electron-induced dipolar dissociation of gaseous ICl3 into Cl⁻ and ICl2⁺ by CCSD(T)//ωB97X-D3(BJ) (remark: not checked against measurements) => thermodynamic threshold energy at 0 K 6.96 eV
electron-capture-induced dissociation of vapor-phase Al(NH3) into NH3 and Al⁻ by ωB97M-V//ωB97X-D3(BJ) (remark: not checked against measurements; a structure keeps a stray imaginary mode) => thermodynamic threshold energy at 0 K 0.13 eV
dissociative ionization of gaseous Co(CO)(NO)(PH3) to Co(CO)(NO)⁺ + PH3 + 2e⁻ by electron impact by r²SCAN-D4//ωB97X-D3(BJ) (remark: not checked against measurements) => thermodynamic threshold energy at 0 K 9.25 eV
gas-phase dissociative electron attachment e⁻ + i-C3F7OCH3 → i-C3F7⁻ + OCH3, parent molecule: heptafluoroisopropyl methyl ether by PBE0-D3(BJ)//ωB97X-D3(BJ) (remark: not checked against measurements) => thermodynamic threshold energy at 0 K 1.28 eV